r2SCAN meta-GGA gives the (Al$_{\mathrm{Si}}$ + H$_{\mathrm{i}}$) complex in 4H-CSi (4H polytype, charge 0, Cs symmetry, local vibrational mode: the highest of 4, mainly a stretch of C-H) (remark: rough, as the stretch pulls hard on its neighbours) a harmonic wavenumber of 2976 cm^-1, a harmonic LVM frequency ω after D-for-H substitution at the defect of 2177 cm^-1 and a harmonic wavenumber for ¹²C → ¹³C isotopic substitution at a site 1.10 Å from the H atom of the defect of 2969 cm^-1.
r²SCAN+rVV10 gives the band of the rock of CH3 bonded to Si (2 modes per cell) at the reacting site after the step N-H* + SiMe2(NMe2)2 → N-SiMe(NMe2)2* + CH4 on β-Si3N4(0001) with 6.0 NH2 and 6.0 NH per nm² (1.5 nm² cell) (remark: such values missed their lab check in r2SCAN+rVV10; the product may have lower forms) a mean harmonic wavenumber weighted by IR intensity of 811 cm^-1 and a harmonic band position after H → D exchange of 755 cm^-1.
DFT (PBEsol) gives the band of the antisymmetric Si-H stretch of SiH3 bonded to Si (2 modes per cell) at the reacting site after the step Si2H6(g) → SiH3* + SiH3* (at the two atoms of one dimer (bare Si and bare Ge)) on otherwise H-passivated Si(001)-(2×1) surface (computational cell 2.4 nm² in area) (remark: the product may have lower forms) a mean harmonic wavenumber weighted by IR intensity of 2142 cm^-1.
rev-vdW-DF2 predicts that the band of the symmetric Si-C stretch of CH3 bonded to Si (mixed with the motion of the slab's own bonds; one mode per cell) at the reacting site after the step SiMe3(NMe2) → SiMe3* + NMe2* on clean α-Al$_{2}$O$_{3}$(0001) surface (computational cell 1.4 nm² in area) (remark: such values missed their lab check in r2SCAN+rVV10; the product may have lower forms) has a harmonic wavenumber of 641 cm^-1.
rev-vdW-DF2 gives the band of the Si-O stretch of O bonded to Hf and Si (mixed with the Hf-O stretch of O bonded to Hf and Si; one mode per cell) at the reacting site after the step O-HfCl3* + H2O → O-HfCl2(OH)* + HCl (earlier: HfCl4 binds at O-H and loses Cl as HCl) on α-cristobalite SiO$_{2}$(101) slab bearing 4.9 single silanols (≡Si-OH) per square nanometer of surface (computational cell 1.6 nm² in area) (remark: such values missed their lab check in r2SCAN+rVV10; the product may have lower forms) a harmonic wavenumber of 983 cm^-1.
rev-vdW-DF2 gives the band of the O-H stretch of OH bonded to two Hf (one mode per cell) at the reacting site before the step O-H* + O-HfCl3* → (O)2HfCl2* + HCl (earlier: HfCl4 binds at O-H and loses Cl as HCl) on hydroxylated monoclinic HfO$_{2}$($\bar{1}$11) with terminal and bridging OH densities of 2.3 and 2.3 nm⁻² respectively (computational cell 1.3 nm² in area) (remark: such values missed their lab check in r2SCAN+rVV10) a harmonic wavenumber of 3654 cm^-1.
r²SCAN+rVV10 predicts that a gain peak (mostly the symmetric N-H stretch of NH2 bonded to two Ru) in the infrared difference spectrum (after less before, reacting groups only, field normal to the surface, 20 cm-1 line width) of the step NH3 → NH2* + H* (NH3 dissociates at a bond to H) on clean Ru(0001) (computational cell 1.0 nm² in area) (remark: such values missed their lab check in r2SCAN+rVV10; the product may have lower forms) has a harmonic wavenumber of 3406 cm^-1.